Calculated properties

We ran DFT-r2SCAN on SrNi2Al9 (P6/mmm) and found that its ρ is 3.542 g/cm³, its average nearest-neighbor distance ⟨dNN⟩ is 2.516 Å, its lattice constant a is 7.868 Å, its length of lattice vector c is 3.916 Å and its mean distance d_avg of the 9 nearest atoms from the Ni site is 2.461 Å. When In2GeS (I-42d) is calculated with DFT-HSE06, the ρ is 4.979 g/cm³, the average nearest-neighbor distance ⟨dNN⟩ is 2.614 Å, the lattice constant a is 6.017 Å, the length of lattice vector c is 12.32 Å and the average distance from S to its 4 nearest neighbors is 2.652 Å. We ran DFT-HSE06 on InGa3O6 (Cm) and found that its ρ is 6.107 g/cm³, its average nearest-neighbor distance ⟨dNN⟩ is 1.882 Å, its lattice constant a is 12.61 Å, its unit-cell parameter b is 3.132 Å, its length of lattice vector c is 5.934 Å and its lattice parameter β (conventional cell) is 103.0 °. We ran DFT-PBEsol on monoclinic WBa2O5 (C2/c) and found that its ρ is 6.956 g/cm³, its average nearest-neighbor distance ⟨dNN⟩ is 2.082 Å, its lattice constant a is 11.69 Å, its unit-cell parameter b is 5.942 Å, its length of lattice vector c is 7.857 Å and its lattice parameter β (conventional cell) is 109.6 °. We ran DFT-HSE06 on monoclinic CdAu2GeS3Se (Cm) and found that its ρ is 6.476 g/cm³, its average nearest-neighbor distance ⟨dNN⟩ is 2.324 Å, its lattice constant a is 8.220 Å, its unit-cell parameter b is 7.952 Å, its length of lattice vector c is 7.126 Å and its lattice parameter β (conventional cell) is 123.9 °. When monoclinic Ga2PtNi3Ca4 (Cm) is calculated with DFT-r2SCAN, the ρ is 5.639 g/cm³, the average nearest-neighbor distance ⟨dNN⟩ is 2.648 Å, the lattice constant a is 6.787 Å, the unit-cell parameter b is 8.907 Å, the length of lattice vector c is 6.793 Å and the lattice parameter β (conventional cell) is 105.8 °. When Co3Ir3Ni2Si4 (I-42m) is calculated with DFT-r2SCAN, the ρ is 10.35 g/cm³, the average nearest-neighbor distance ⟨dNN⟩ is 2.314 Å, the lattice constant a is 5.426 Å, the length of lattice vector c is 10.71 Å, the average distance from Ir to its 4 nearest neighbors is 2.377 Å and the average distance from Co to its 4 nearest neighbors is 2.322 Å. Experimentally, BeTe (zincblende, F-43m) has a density of 5.09 g/cm³ (calculated density). When tetragonal beryllium telluride (P42/mnm) is calculated with DFT-r2SCAN, the ρ is 4.760 g/cm³, the average nearest-neighbor distance ⟨dNN⟩ is 2.430 Å, the lattice constant a is 6.889 Å, the length of lattice vector c is 4.016 Å and the average distance from Te to its 4 nearest neighbors is 2.456 Å. We ran DFT-r2SCAN on rhombohedral AuK4RbP2 (R-3m) and found that its ρ is 3.400 g/cm³, its average nearest-neighbor distance ⟨dNN⟩ is 3.016 Å, its lattice constant a is 5.632 Å, its length of lattice vector c is 26.72 Å and its average first-shell bond length around the P site is 2.399 Å. When Mg3ZnS3Te (R3m) is calculated with DFT-HSE06, the ρ is 3.085 g/cm³, the average nearest-neighbor distance ⟨dNN⟩ is 2.455 Å, the lattice constant a is 8.185 Å, the length of lattice vector c is 10.08 Å and the mean distance d_avg of the 4 nearest atoms from the Mg site is 2.534 Å. When hexagonal PtHfGe (P-62m) is calculated with DFT-r2SCAN, the ρ is 14.60 g/cm³, the average nearest-neighbor distance ⟨dNN⟩ is 2.611 Å, the lattice constant a is 6.725 Å, the length of lattice vector c is 3.886 Å and the smallest separation between any platinum atom and another atom is 2.507 Å. When monoclinic Zr4Te3Se5 (Cm) is calculated with r²SCAN+D3(BJ), the ρ is 5.680 g/cm³, the average nearest-neighbor distance ⟨dNN⟩ is 2.738 Å, the lattice constant a is 13.37 Å, the unit-cell parameter b is 7.710 Å, the length of lattice vector c is 6.485 Å and the lattice parameter β (conventional cell) is 91.52 °.